{"compound": "PdNa2Br6", "space_group": "R-3", "method": "r2SCAN+D3(BJ)", "cell volume per atom [Å^3/atom]": 27}
{"compound": "Co3Cr2", "space_group": "I4/mmm", "method": "PBEsol", "remark": "doubtful", "total magnetic moment per atom [μB/atom]": 0.1}
{"compound": "Co2B", "space_group": "Fddd", "lab value": "Co2B (I4/mcm): saturation moment per atom = 0.507 μB (printed per 3d atom)", "method": "PBEsol", "total magnetic moment per atom [μB/atom]": 0.6}
{"compound": "NiAuF6", "space_group": "R-3", "method": "r2SCAN+rVV10", "calculated E_gap [eV]": 0.0}
{"compound": "AgRbC2", "space_group": "P42/mmc", "method": "r2SCAN", "median optical transition energy [eV]": 6.205}
{"compound": "AgCo3Ca2", "space_group": "R-3m", "method": "r2SCAN+rVV10", "density of states N(E) averaged over approximately EF ± 0.2 eV [states/eV per atom]": 0.584, "spin polarization near EF [%]": -52.64, "max. atomic spin moment ms [μB]": 1.663, "orbital contribution to the magnetic moment of the most magnetic element [μB]": 0.074}
{"compound": "InAg2Gd", "space_group": "P4/mmm", "system": "ordered, space group P4/mmm, 33% unlike pairs", "method": "HSE06", "calculated E_gap [eV]": 0.0}
{"compound": "HfSrTeO6", "space_group": "P312", "method": "PBEsol", "wavenumber of the lowest-lying optical phonon at the Brillouin zone centre (negative if imaginary) [cm-1]": 89.96}